First-principles data

SevenNet-0 (machine-learned potential) predicts that Y2ZnGeO6 (R3) has a lowest zone-centre optic mode frequency (negative when imaginary) of 134.6 1/cm.